Computed values

Task: estimate the DFT-PBE result for InGaScAlS6 (Cm).
Answer: first-shell ⟨d⟩ at the S site 2.483 Å

Q: What does DFT-PBE give for ordered InAl0.5Ga0.5S3 (Cm, no. 8)?
A: The first-shell ⟨d⟩ at the S site is 2.465 Å.

Task: estimate the DFT-PBE result for ordered Hf0.25Zr0.25Ti0.5S2 (Pm, no. 6).
Answer: first-shell ⟨d⟩ at the S site 2.543 Å

Task: estimate the DFT-PBE result for Ga3AlS6 (Cm).
Answer: first-shell ⟨d⟩ at the S site 2.407 Å

Q: What does DFT-PBEsol give for In3Ag5S4 (Cm, no. 8)?
A: The first-shell ⟨d⟩ at the S site is 2.459 Å.

Task: estimate the DFT-PBEsol result for Cu2P2S7 (C2/m).
Answer: first-shell ⟨d⟩ at the S site 2.083 Å

Q: What does rev-vdW-DF2 give for Ge2BiSb3S8 (Cm, no. 8)?
A: The first-shell ⟨d⟩ at the S site is 2.893 Å.

Task: estimate the DFT-PBEsol result for ordered In0.5GaAl0.5S3 (Cm, no. 8).
Answer: first-shell ⟨d⟩ at the S site 2.433 Å

Q: What does rVV10 give for ordered Sn0.5Ge0.5Sb2S4 (C2/m, no. 12)?
A: The first-shell ⟨d⟩ at the S site is 2.837 Å.

Q: What does PBE+D3(BJ) give for BiSbS3 (C2/m, no. 12)?
A: The first-shell ⟨d⟩ at the S site is 2.763 Å.

Q: What does DFT-PBEsol give for WS3 (P2_1/c, no. 14)?
A: The first-shell ⟨d⟩ at the S site is 2.264 Å.

Q: What does DFT-PBE give for TaVS5 (Pm, no. 6)?
A: The first-shell ⟨d⟩ at the S site is 2.384 Å.

Q: What does DFT-PBEsol give for SnGeSiS6 (P2, no. 3) (remark: doubtful: the result may have an error that comes from the set-up or the analysis)?
A: The first-shell ⟨d⟩ at the S site is 2.235 Å.

Task: estimate the DFT-r2SCAN result for TaNbS5 (P2/m, no. 10).
Answer: first-shell ⟨d⟩ at the S site 2.442 Å

Q: What does DFT-PBEsol give for ordered Hf0.5Zr0.5S2 (P2_1/m, no. 11)?
A: The first-shell ⟨d⟩ at the S site is 2.863 Å.

Q: What does DFT-r2SCAN give for MgTiS3 (Cm, no. 8)?
A: The first-shell ⟨d⟩ at the S site is 2.606 Å.